DFT results

According to HSE06, SrEuCu4O8 [I-4m2] has a formation enthalpy of -1.29 eV/atom.

At the r2SCAN level, zirconium tungsten carbide (Zr11WC12) [C2/m] shows a formation enthalpy of -0.92 eV/atom.